DFT results

At the r2SCAN+rVV10 level, a neutral S vacancy (4-fold site) in orthorhombic CaSn2S5 (calcium tin sulfide) [Pmmn] (32-atom cell, from the pure elements) (remark: doubtful: it includes the strain energy of another functional's geometry) shows a formation energy of 2.0 eV.
At the r²SCAN level, monoclinic In6Se3S5 [Cm] shows a volume of 25 Å³ per atom.
At the HSE06 level, monoclinic In2Ga2AsSb3 [Pm] shows a theoretical electronic gap between occupied and empty levels of 0.015 eV.
At the optPBE-vdW level, ScTiCo2 [Fm-3m] shows a DOS near E_F (about ±0.2 eV) of 0.710 states/eV per atom, an avg. Fermi velocity v_F of 3.303 10⁵ m/s, a degree of spin polarisation around E_F of 24.83 % and a largest atomic spin magnetic moment of 0.631 Bohr magnetons.
At the rVV10 level, a neutral Se vacancy (site 1 of 5) in Zr4SnSe5Te5 [P3m1] (45-atom cell, from the pure elements) shows a formation energy of 3.2 eV.
At the vdW-DF3-opt1 level, a (001) slab of tetragonal intermetallic Ni4Cu4Zn [I4/mmm] (3.6 Å film) shows an E_vac − E_F of 5.2 eV.
At the PBEsol level, a (100) slab of tetragonal Zr2N2O [I4/mmm] (10.0 Å film) shows an electron affinity of 2.7 eV.
According to r²SCAN, F on the N site in MAX-phase Zr2InN (1 in 8) has a DOS near E_F (about ±0.4 eV) of 0.425 states/eV per atom.
At the BEEF-vdW level, orthorhombic AlIn2N2P [Imm2] shows a volume of 17 Å³ per atom.
According to optB88-vdW, a neutral C vacancy (site 7 of 7) in Ta4Nb2TiC7 [Cm] (42-atom cell) has a DOS near E_F (about ±0.4 eV) of 0.353 states/eV per atom.
According to r2SCAN-L, a freestanding sheet of BiSbSeTe2 (remark: doubtful) has an electron affinity of 4.4 eV.
At the HSE06 level, orthorhombic intermetallic Sc2MnRh3 [Cmmm] shows a net spin moment of 0.8 Bohr magnetons per atom.
At the PBEsol level, PtNiGa [C2/m] (remark: without LO-TO splitting) shows a maximum zone-center phonon frequency (no LO-TO splitting) of 232 cm^-1.
At the r2SCAN+rVV10 level, a neutral N vacancy (next to 5 Hf and 1 Zr) in monoclinic Hf3ZrN2 (hafnium zirconium nitride) [C2/m] (36-atom cell, from the pure elements) (remark: doubtful: it includes the strain energy of another functional's geometry) shows a formation energy of 4.3 eV.
According to r2SCAN+rVV10, a (010) slab of monoclinic intermetallic Au6In2Sn [C2/m] (8.0 Å film) has an E_vac − E_F of 4.7 eV.
According to HSE06, Mn on the Fe site in cryolite-type Na3FeF6 (1 in 4) has a theoretical electronic gap between occupied and empty levels of 3.714 eV, a net spin magnetic moment per cell of 19 Bohr magnetons and a largest atomic spin magnetic moment of 4.261 Bohr magnetons.